Simulation summary

Within PBEsol, rhombohedral Li3TaS3Te in R3m is found to have a bulk modulus of 11 GPa.

Within PBEsol, LiHfPdIn in F-43m is found to have a bulk modulus of 121 GPa.

Within PBEsol, Ti3GeTe8 in P2 is found to have a bulk modulus of 56 GPa.

Within PBEsol, triclinic AuInSe2 in P1 is found to have a bulk modulus of 24 GPa.

Within EAM (force field), tetragonal Pt2AuCu in P4/mmm is found to have a bulk modulus of 207 GPa.

tetragonal Cu2CrS4 in P-42m was studied in LDA, where its bulk modulus equals 38 GPa.

Within MACE-MPA-0 (machine-learned potential), tetragonal ZrAgIn2 in P4/mmm is found to have a bulk modulus of 87 GPa.

rhombohedral CsKRbLaI6 in R3 was studied in LDA, where its bulk modulus equals 9 GPa.

orthorhombic Zr4PtCu in Cmmm was studied in MACE-MPA-0 (machine-learned potential), where its bulk modulus equals 144 GPa.

monoclinic Bi2P2Te4IBr3 in Cm was studied in rVV10, where its bulk modulus equals 24 GPa.

V2Ag3 in I4/mmm was studied in MACE-MPA-0 (machine-learned potential), where its bulk modulus equals 107 GPa.

Within PET-MAD-S 1.6 (machine-learned potential), tetragonal WPt2In in P4/mmm is found to have a bulk modulus of 180 GPa.

Within MACE-MPA-0 (machine-learned potential), SrIrNiB2 in I-4m2 is found to have a bulk modulus of 87 GPa.

Within PBEsol, cubic RbCsS in F-43m is found to have a bulk modulus of 16 GPa.

monoclinic Nb8Ta3W in C2/m was studied in PBEsol, where its bulk modulus equals 198 GPa.

Within PBEsol, trigonal Mg2STe in P3m1 is found to have a bulk modulus of 44 GPa.

rhombohedral Zr2Nb5 in R-3m was studied in PBEsol, where its bulk modulus equals 145 GPa.

cubic Mg2C in Fm-3m was studied in AFQMC, where its bulk modulus equals 95 GPa. Experiment gives it a bulk modulus of 87 GPa (cubic).

Within HSE06, Ca2RhLiN in P4/mmm is found to have a bulk modulus of 67 GPa.

orthorhombic TaCu2 in Fmmm was studied in EAM (force field) (remark: doubtful: it relaxed to a cell whose proportions differ from the given one's by over 8%), where its bulk modulus equals 118 GPa.

rhombohedral InGa4Al3As8 in R3m was studied in PBEsol, where its bulk modulus equals 68 GPa.

Within PBEsol, Ca2CdNSb in P4/mmm is found to have a bulk modulus of 68 GPa.

Within PET-OMat-S (machine-learned potential), cubic NbCoPb in F-43m is found to have a bulk modulus of 130 GPa.

Within PET-OMAD-S (machine-learned potential), zircon-type LuAsO4 is found to have a bulk modulus of 118 GPa.

Within PBEsol, hexagonal ScAlB4 in P6/mmm (1 + 1 superlattice) is found to have a bulk modulus of 200 GPa.

Within PET-OMAD-S (machine-learned potential), NbRuGe in P-6m2 is found to have a bulk modulus of 208 GPa.

CaAl2ZrO6 in R3 was studied in PBEsol, where its bulk modulus equals 166 GPa.

tetragonal NbRh2Cu in P4/mmm was studied in PBEsol, where its bulk modulus equals 246 GPa.

cubic La4InAgS8 in F-43m was studied in PBEsol, where its bulk modulus equals 56 GPa.

tetragonal Ta8Ag in I4/mmm was studied in EAM (force field), where its bulk modulus equals 171 GPa.

trigonal CaMg2As2 in P-3m1 was studied in PBEsol, where its bulk modulus equals 53 GPa.

Within PET-OMat-S (machine-learned potential), monoclinic WV2N in C2/m is found to have a bulk modulus of 256 GPa.